Calculated properties

rock-salt NiH(110) surface (15.8 Å thick) was studied in GGA-PBE, where its calculated band gap equals 0.00 eV.
Co replacing Cu in CuHf2Sb3 in P-4m2, No. 115 (1 in every 4 substituted) was studied in GGA-PBE, where its density of states within about 0.4 eV of the Fermi level equals 0.579 states/eV per atom.